{"formula": "Ag2HfSO6", "sg": "Fm-3m", "xc": "HSE06 hybrid DFT", "calculated E_gap [eV]": 3.82}